Simulation summary

crystal  space group  method  computed band gap [eV]
InSiSe3  C2/m  HSE06  2.6
Gd₃AsO₃  C2/m  HSE06  1.8
Ir₃AlSi₃  P4₁2₁2  HSE06  0.7
RbB₂PO₆  I4₁/acd  HSE06  7.6